First-principles data

We ran DFT (r2SCAN) on the point defect O(N) (site 5 of 6) in hafnium zirconium tantalum nitride (Hf₃Zr₂TaN₆) (P3m1) (1 in 24) and found that its energy of substitution is -1.0 eV.

When the point defect V(Mn)⁰ in Mn₂GeI₆ (P3̄1m) (27-atom cell) is calculated with DFT (r2SCAN) (remark: not the ground state), the M_tot per cell is 23 μB and the maximum atom-resolved spin moment is 4.603 μB.

We ran DFT (r2SCAN) on Na2Pb25Se27 (R3m) (far pair) (remark: doubtful) and found that its defect pairing energy (negative when pairing is favourable) is 0.481 eV.

We ran DFT (LDA) on an ultrathin sheet of MgSnSi₂O₆ (R3) (3 layers) (remark: doubtful) and found that its conduction band minimum below the vacuum level is 1.1 eV.

We ran DFT (r2SCAN) on F substituting for O (next to 2 Cr, 1 Sc and 1 Zn) in ScZnCrO4 (Imma) (1 in 16) (remark: doubtful) and found that its M_tot per cell is 0.009 μB and its maximum atom-resolved spin moment is 3.133 μB.

When a thin (110)-oriented layer of Pd-Ni compound PdNi₄ (about 8 Å thick ({210} on the underlying cubic axes), with Fe for the outermost Ni) is calculated with DFT (PBEsol), the density of states within about 0.2 eV of the Fermi energy is 1.009 states/eV per atom, the spin polarization P close to the Fermi level is -61.05 % and the maximum atom-resolved spin moment is 3.173 μB.

When a (112̄0) slab of La-Pt-Pd-In compound LaPtPdIn (R3m) (4.6 Å film) is calculated with DFT (r2SCAN) (remark: doubtful), the density of states within about 0.2 eV of the Fermi energy is 0.399 states/eV per atom.

We ran MS1 on the point defect V(Cs)⁰ in cesium copper selenide (CsCuSe₄) (P2₁2₁2₁) (48-atom cell, from the pure elements) (remark: doubtful: it includes the strain energy of another functional's geometry) and found that its ΔEf is 3.0 eV.